Calculated properties

U3Ni3Bi4 (space group I-43d), face: (1 0 0) | r2SCAN, with faces that PET-OMat relaxed and DFT didn't | formation energy of a 5 nm particle, from slabs that a learned potential alone relaxed: -0.198 eV per atom
CrTa2Re2O15 (space group P-1) | r2SCAN+rVV10 | energy of formation: -2.2 eV per atom